Simulation summary

Formula & Theory & Energy per unit interface area [J/m2] \\
\hline
Ti₅Si₃/InGaP₂ (001) stack & r2SCAN & 0.25 \\
Ni₂Ga₃/GaN (0001̄) stack & r2SCAN & 1.58 \\